{"formula": "ordered W0.5Mo0.5(100) surface", "sg": "P4/nmm", "case": "8.9 Å slab", "xc": "N12", "remark": "doubtful: it includes the strain energy of another functional's geometry", "surface formation energy [J/m²]": 3.37}
{"formula": "KNbO3 (potassium niobate)", "sg": "Pm", "xc": "DFT-LDA", "computed widest DOS gap near the Fermi level E_F [eV]": 2.011, "computed energy gap between occupied and unoccupied states [eV]": 2.011}
{"formula": "epsilon-indium monoselenide", "case": "Mo dopant on an In site (site 2 of 2), 1/16 substitution", "xc": "r2SCAN meta-GGA", "total magnetic moment per cell [μ_B]": 3, "largest local spin magnetic moment μ_spin [μ_B]": 2.079}
{"formula": "BaMg2Ag2Ga2", "sg": "R-3m", "xc": "DFT (PBEsol)", "formation energy per atom [eV per atom]": -0.28}
{"formula": "Sr2CuO3", "sg": "Immm", "case": "V substituting for Sr, 1 in 10", "xc": "r2SCAN meta-GGA", "remark": "doubtful: the cells may be in different spin or electronic states, so their differences needn't come from the stated change", "near-Fermi-level density of states (DOS, window half-width ≈ 0.4 eV) [states/eV per atom]": 0.110}
{"formula": "MgLaCuZn", "sg": "F-43m", "case": "neutral Cu-on-Mg antisite defect, 32-atom host supercell, chemical potentials taken from the elemental phases", "xc": "HSE06 hybrid DFT", "remark": "doubtful: it includes the strain energy of another functional's geometry", "defect formation enthalpy ΔH_f [eV]": 0.91}
{"formula": "MgLa3AlS7", "sg": "P63", "case": "P dopant on a S site (site 3 of 3), 1/14 substitution", "xc": "DD-r2SCANH", "computed energy gap between occupied and unoccupied states [eV]": 1.790, "total magnetic moment per cell [μ_B]": 1, "largest local spin magnetic moment μ_spin [μ_B]": 0.325}
{"formula": "Ba2ZrSnO6", "sg": "Fm-3m", "case": "As dopant on an O site, 1/24 substitution", "xc": "r2SCAN meta-GGA", "average bond length at the dopant site (2 nearest neighbors) [angstrom]": 2.405, "relative change in volume per atom [%]": 4.519}
{"formula": "Ti5Co2", "sg": "P-1", "xc": "DFT-LDA", "near-Fermi-level density of states (DOS, window half-width ≈ 0.4 eV) [states/eV per atom]": 1.129}
{"formula": "orthorhombic barium orthosilicate", "sg": "Pnma", "case": "vanadium dopant on a Si site, 1/4 substitution", "xc": "MN15", "remark": "doubtful", "computed widest DOS gap near the Fermi level E_F [eV]": 4.806}
{"formula": "Cs2GeF2Cl4(100) surface", "sg": "I4/mmm", "case": "14.0 Å slab", "xc": "DFT (PBEsol)", "computed bandgap [eV]": 3.01}
{"formula": "Sc3Se2S2", "sg": "C2/m", "xc": "r2SCAN-L", "remark": "doubtful: it includes the strain energy of another functional's geometry", "formation energy per atom [eV per atom]": -2.02}